DFT results

Q: What does r2SCAN give for SrMg11Ag (C2/m)?
A: The density of electronic states at ε_F is 0.48 per eV per atom.

Task: estimate the r2SCAN result for CuAu5Si (P4/mmm).
Answer: density of electronic states at ε_F 0.29 per eV per atom